DFT-HSE06 predicts that monoclinic Bi2 Co1 Hf4 [C2/c, no. 15] has a mean density of states in a window of roughly ±0.4 eV centred on EF of 0.511 states/eV per atom.
HISS predicts that a neutral Hf-on-Ti antisite defect (site 1 of 4) in trigonal Hf1 N6 Ti4 Zr1 [P3m1, no. 156] (48 atoms/cell) has a mean density of states in a window of roughly ±0.4 eV centred on EF of 0.306 states/eV per atom.
DFT-HSE06 gives monoclinic Bi1 Cd2 Sb1 Tl6 [Pm, no. 6] a mean density of states in a window of roughly ±0.4 eV centred on EF of 0.431 states/eV per atom and a frequency of the highest optical mode at Γ in the computed cell of 82.28 1/cm.
DFT-PBEsol gives tetragonal Mg1 P2 Pd5 Y1 [P4/mmm, no. 123] a mean density of states in a window of roughly ±0.4 eV centred on EF of 0.273 states/eV per atom, an isotropic shear modulus μ (Hill approximation) of 59.89 GPa, a Hill Young's modulus EH of 158.9 GPa, a second-order elastic constant C11 of 224.1 GPa, a second-order elastic constant C12 of 91.11 GPa and a second-order elastic constant C13 of 131.7 GPa.
DFT-PBEsol predicts that a neutral missing Sn atom in tetragonal Al1 Sc6 Sn1 [P4/mmm, no. 123] (32 atoms/cell) has a mean density of states in a window of roughly ±0.4 eV centred on EF of 1.494 states/eV per atom.
DFT-r2SCAN gives Sc substituting for Nb (3-fold site) in Nb3GaC2 [P63/mmc] (1 in 24) a mean density of states in a window of roughly ±0.4 eV centred on EF of 0.316 states/eV per atom.
DFT-PBEsol gives Hf substituting for Ca in Ba2SrCa [Cm] (1 in 9) (remark: doubtful: a missing or small moment may come from starting with too little spin, or none) a mean density of states in a window of roughly ±0.4 eV centred on EF of 1.534 states/eV per atom.
GAM predicts that Ni3CuS8 [R-3] (remark: doubtful: the cells may be in different spin or electronic states, so their differences needn't come from the stated change) has a mean density of states in a window of roughly ±0.4 eV centred on EF of 0.643 states/eV per atom.